First-principles data

| formula | space group | case | functional | remark | result |
|---|---|---|---|---|---|
| ordered In₀.₇₅Al₀.₂₅N | Cm, No. 8 | nitrogen vacancy (VN), 2a site (0.43, 0, 0.1), in equilibrium with the host's decomposition products | r2SCAN with HSE06 band edges | further charges may be stable | defect formation energy of the +1 charge state for EF at the valence band edge -0.73 eV; defect formation energy of the 0 charge state for EF at the valence band edge 0.67 eV |
| LiCa₇Ge₃H₃ | Pnma, No. 62 | hydrogen vacancy (VH), Wyckoff 4c, x = 0.25, y = 0.25, z = 0.04, in the chemical potential limit that most favors the defect | r2SCAN with HSE06 band edges | - | defect formation energy of the +1 charge state for EF at the valence band edge -0.23 eV; defect formation energy of the 0 charge state for EF at the valence band edge 0.23 eV; defect formation energy of the -1 charge state for EF at the valence band edge 1.41 eV |